indium phosphide (InP), cadmium–cadmium complex (Cd_In–Cd_In), spin-1/2 center with charge -1 and roughly C_2v symmetry by r2SCAN on HSE06 geometries (remark: probably depends on the cell's size) => net unpaired spin on all cadmium atoms combined 0.05 electrons, net unpaired spin on all indium atoms combined 0.02 electrons, net unpaired spin on all phosphorus atoms combined 0.93 electrons
gallium nitride (GaN), cadmium–fluorine complex (Cd_Ga–F_i), q = -1, S = 1/2, approximately C1 symmetry by r2SCAN on HSE06 geometries => net unpaired spin on all cadmium atoms combined 0.02 electrons, net unpaired spin on all fluorine atoms combined 0.04 electrons, net unpaired spin on all gallium atoms combined -0.01 electrons, net unpaired spin on all nitrogen atoms combined 0.94 electrons